Simulation summary

HSE06 predicts that SrTeO4 (P2/c, monoclinic) has a shortest distance between two atoms of 1.833 Å.
r2SCAN gives V7W2Mo2 (C2/m, monoclinic) a shortest distance between two atoms of 2.573 Å.
r2SCAN predicts that Mg2La3In4 (C2/m, monoclinic) has a shortest distance between two atoms of 2.883 Å.
HSE06 gives Al3B2P4As (Cm) a shortest distance between two atoms of 1.987 Å.
r2SCAN gives Ca2O2Cl3 (C2/m, monoclinic) a shortest distance between two atoms of 1.343 Å.
r2SCAN gives Zr2Pt2Ga (C2/c, monoclinic) a shortest distance between two atoms of 2.601 Å.
r2SCAN predicts that Ta10Nb (C2/m, monoclinic) has a shortest distance between two atoms of 2.849 Å.
HSE06 gives Pb5CdS6 (C2/m) a shortest distance between two atoms of 2.751 Å.
PBEsol gives PdAg2F5 (C2/c, monoclinic) a shortest distance between two atoms of 1.957 Å.
r2SCAN gives Ti2TaAl9 (C2/m, monoclinic) a shortest distance between two atoms of 2.686 Å.
HSE06 predicts that Ca2LaSbO6 (P21/c, monoclinic) has a shortest distance between two atoms of 1.973 Å.
HSE06 gives HgZn4S3Te2 (Cm, monoclinic) a shortest distance between two atoms of 2.340 Å.
HSE06 gives Rb3LaCl6 (C2/m, monoclinic) a shortest distance between two atoms of 2.790 Å.
r2SCAN predicts that Sc5AsTe5 (C2/m, monoclinic) has a shortest distance between two atoms of 2.697 Å.
r2SCAN gives InGaPSb (Cm, monoclinic) a shortest distance between two atoms of 2.369 Å.
r2SCAN gives Sc2AlN3 (P21/m, monoclinic) a shortest distance between two atoms of 2.089 Å.
r2SCAN predicts that Ba2InPbP (P21/m, monoclinic) has a shortest distance between two atoms of 2.501 Å.
HSE06 predicts that GaAl4P4As (Cm) has a shortest distance between two atoms of 2.364 Å.
r2SCAN predicts that Ni2AuAgSn4 (C2/m) has a shortest distance between two atoms of 2.610 Å.
r2SCAN predicts that TaNb4Se2S2 (C2/m, monoclinic) has a shortest distance between two atoms of 2.483 Å.
PBEsol gives VFe2Pt2 (C2/m) (remark: doubtful) a shortest distance between two atoms of 2.611 Å.
HSE06 gives CuZnGaSe3 (Cm) a shortest distance between two atoms of 2.376 Å.
PBEsol predicts that SrWO4 (P2/c) has a shortest distance between two atoms of 1.780 Å.
PBEsol gives GdS2 (P21/c, monoclinic) a shortest distance between two atoms of 2.170 Å.